{"formula": "GaS(0001) [P6_3/mmc] grown on La2O2S(0001) [P-3m1]", "xc": "r2SCAN+rVV10 with HSE06 band edges", "VBM of GaS relative to La2O2S [eV]": -0.463, "CBM of GaS relative to La2O2S [eV]": -2.27}
{"formula": "LaPt2(110) [Fd-3m] on top of BP(110) [F-43m]", "xc": "r2SCAN+rVV10", "minimum interfacial distance [Å]": 2.23, "interface dipole potential step ΔV [eV]": -2.00}
{"formula": "Gd2O3(110) [Ia-3] grown on Cu3NbSe4(110) [P-43m]", "xc": "r2SCAN+rVV10 with HSE06 band edges", "remark": "4f levels left out", "VBM of Gd2O3 relative to Cu3NbSe4 [eV]": -1.55, "CBM of Gd2O3 relative to Cu3NbSe4 [eV]": 1.69}
{"formula": "BAsO4(100) [I-4] on top of Ca4Sb2O(001) [I4/mmm]", "xc": "r2SCAN+rVV10", "ideal work of separation [J/m^2]": 0.713, "minimum interfacial distance [Å]": 2.06, "interface dipole potential step ΔV [eV]": 0.576}
{"formula": "TiO(001) [C2/m] on top of Ar(110) [Fm-3m]", "xc": "r2SCAN+rVV10", "minimum interfacial distance [Å]": 2.81, "interface dipole potential step ΔV [eV]": 0.582}
{"formula": "BaGeO3(001) [P2_12_12_1] on top of SnSe(100) [Pnma]", "xc": "r2SCAN+rVV10", "ideal work of separation [J/m^2]": 0.522, "minimum interfacial distance [Å]": 2.39, "interface dipole potential step ΔV [eV]": -1.37}
{"formula": "CaTe(100) [Fm-3m] grown on PbTe(100) [Fm-3m]", "xc": "r2SCAN+rVV10 with HSE06 band edges", "VBM of CaTe relative to PbTe [eV]": -0.315, "CBM of CaTe relative to PbTe [eV]": 1.32}
{"formula": "TiO2(100) [P4_2/mnm] on top of Te(10-10) [P3_121]", "xc": "r2SCAN+rVV10", "ideal work of separation [J/m^2]": 0.347, "minimum interfacial distance [Å]": 3.06, "interface dipole potential step ΔV [eV]": 0.585}
{"formula": "Ga2ZnIr3", "sg": "P4/mmm", "xc": "DFT (PBEsol)", "total magnetic moment per atom [μ_B/atom]": 0.00}
{"formula": "MgF2(110) [P4_2/mnm] on top of HfSiO4(100) [I4_1/amd]", "xc": "r2SCAN+rVV10", "ideal work of separation [J/m^2]": 0.749, "minimum interfacial distance [Å]": 2.12, "interface dipole potential step ΔV [eV]": 0.771}
{"formula": "Ir(100) [Fm-3m] on a Zn2SnO4(001) [Imma] [spinel (100)] substrate", "xc": "r2SCAN+rVV10 with HSE06 band edges", "remark": "this method failed a lab check: a barrier's change between two metals on one substrate", "n-SBH [eV]": 0.577, "p-SBH [eV]": 2.24}
{"formula": "Fm-3m NaCl(100) on Cmcm DyCl3(001)", "xc": "r2SCAN+rVV10 with HSE06 band edges", "remark": "4f levels left out", "VBM of NaCl relative to DyCl3 [eV]": 1.10, "CBM of NaCl relative to DyCl3 [eV]": 3.00}